Computed values

| compound | symmetry | functional | remark | result |
|---|---|---|---|---|
| ordered CdS₀.₂₅Se₀.₅Te₀.₂₅ | Pmm2, No. 25 | DFT (PBEsol) | - | direction-averaged hole mass m_h (harmonic mean) 0.144 m0; polycrystalline shear modulus in the Voigt-Reuss-Hill approximation 15.26 GPa; polycrystalline Young's modulus (Hill) 41.62 GPa; Poisson's ratio ν_H in the Hill approximation 0.364; polycrystalline longitudinal sound velocity 3.580 km/s |
| Hg1 I4 Pb2 | C2/m, No. 12 | r2SCAN meta-GGA | - | direction-averaged hole mass m_h (harmonic mean) 0.860 m0 |
| ordered CsSnBr₀.₂₅Cl₂.₇₅ | Pm, No. 6 | r2SCAN+D3(BJ) | doubtful | direction-averaged hole mass m_h (harmonic mean) 2.976 m0 |
| Cd6ZnS2Se5 | R3m | DFT-LDA | - | direction-averaged hole mass m_h (harmonic mean) 0.157 m0 |
| ordered AgAlS₀.₅Se₁.₅ | C2, No. 5 | TASK | doubtful | direction-averaged hole mass m_h (harmonic mean) 0.786 m0 |
| Li1 Pb1 Pd1 Y1 | F4̄3m, No. 216 | r2SCAN meta-GGA | - | direction-averaged hole mass m_h (harmonic mean) 0.199 m0 |
| Ag1 In3 P2 Se2 | P4̄m2, No. 115 | r2SCAN+D3(BJ) | - | direction-averaged hole mass m_h (harmonic mean) 0.169 m0 |
| Al2 As1 In1 P2 | I4̄m2, No. 119 | DFT (PBEsol) | - | direction-averaged hole mass m_h (harmonic mean) 0.243 m0; polycrystalline shear modulus in the Voigt-Reuss-Hill approximation 38.83 GPa; polycrystalline Young's modulus (Hill) 99.38 GPa; elastic modulus C11 135.5 GPa; elastic modulus C12 33.13 GPa |
| Ba1 N2 Zr1 | I4̄2d, No. 122 | r2SCAN meta-GGA | - | direction-averaged hole mass m_h (harmonic mean) 0.889 m0 |
| Au1 Cd1 Cs1 Se2 | Cmme, No. 67 | WC | - | direction-averaged hole mass m_h (harmonic mean) 0.599 m0 |
| Ca4TaNbN6 | C2 | r2SCAN meta-GGA | - | direction-averaged hole mass m_h (harmonic mean) 0.572 m0 |
| Mg1 Na2 Se4 Si1 | I4̄2m, No. 121 | N12 | - | direction-averaged hole mass m_h (harmonic mean) 0.877 m0; polycrystalline shear modulus in the Voigt-Reuss-Hill approximation 13.93 GPa; polycrystalline Young's modulus (Hill) 36.01 GPa; elastic modulus C11 38.45 GPa; elastic modulus C12 24.43 GPa |
| Ba2CdH6 | Fm-3m | optB88-vdW | - | direction-averaged hole mass m_h (harmonic mean) 0.347 m0; polycrystalline shear modulus in the Voigt-Reuss-Hill approximation 26.64 GPa; polycrystalline Young's modulus (Hill) 65.59 GPa; elastic modulus C11 75.94 GPa; elastic modulus C12 23.02 GPa |
| Be2CuGaSe4 | I-42m | v2-sregTM | - | direction-averaged hole mass m_h (harmonic mean) 0.443 m0 |
| Cd1 Cl6 Na2 Sn1 | R3, No. 146 | DFT (PBEsol) | - | direction-averaged hole mass m_h (harmonic mean) 1.437 m0; polycrystalline shear modulus in the Voigt-Reuss-Hill approximation 9.36 GPa; polycrystalline Young's modulus (Hill) 25.31 GPa; elastic modulus C11 40.34 GPa; elastic modulus C12 22.81 GPa |
| F6 Fr2 Na1 Tl1 | Fm3̄m, No. 225 | r2SCAN meta-GGA | doubtful | direction-averaged hole mass m_h (harmonic mean) 5.866 m0 |
| ordered Rb₀.₅Li₀.₅AgTe | P3̄m1, No. 164 | r2SCAN meta-GGA | - | direction-averaged hole mass m_h (harmonic mean) 0.261 m0 |
| Cr2 O6 Sb1 Sc1 | R3, No. 146 | HSE06 hybrid DFT | not the ground state; doubtful | direction-averaged hole mass m_h (harmonic mean) 4.349 m0 |
| BeGePAs | Cc | TPSS | - | direction-averaged hole mass m_h (harmonic mean) 0.229 m0 |
| La1 Na1 Se4 Sr2 | P2/m, No. 10 | mBJ | - | direction-averaged hole mass m_h (harmonic mean) 0.963 m0 |
| ordered Mg₀.₅Hg₀.₅O | R3̄m, No. 166 | PBEsol+D3(BJ) | - | direction-averaged hole mass m_h (harmonic mean) 1.269 m0; elastic modulus C11 148.9 GPa; elastic modulus C12 51.50 GPa; elastic modulus C13 58.40 GPa; elastic modulus C33 417.5 GPa |
| ordered MgAg₂SiSe₂.₅S₁.₅ | P1, No. 1 | DFT (PBEsol) | - | direction-averaged hole mass m_h (harmonic mean) 0.560 m0; polycrystalline shear modulus in the Voigt-Reuss-Hill approximation 15.09 GPa; polycrystalline Young's modulus (Hill) 41.46 GPa; ω_max(Γ) of the simulation cell 495.0 cm-1; ΔE_mix vs. Pmn21 MgAg₂SiSe₄ and Pmn21 MgAg₂SiS₄ 6.024 meV atom⁻¹; Poisson's ratio ν_H in the Hill approximation 0.374 |
| Hg1 Mg5 O6 | P3̄m1, No. 164 | HSE06 hybrid DFT | doubtful | direction-averaged hole mass m_h (harmonic mean) 1.419 m0 |
| Ba3 Mg1 O4 | Pm3̄m, No. 221 | HSE06 hybrid DFT | - | direction-averaged hole mass m_h (harmonic mean) 0.823 m0 |